Calculated properties

We ran HSE06 on a neutral Sr vacancy (VSr) in trigonal Ag1 Au2 Sr1 Zn2 (P-3m1) (36-atom cell, from the pure elements) (remark: doubtful: it includes the strain energy of another functional's geometry) and found that its defect formation enthalpy ΔH_f is 3.22 eV.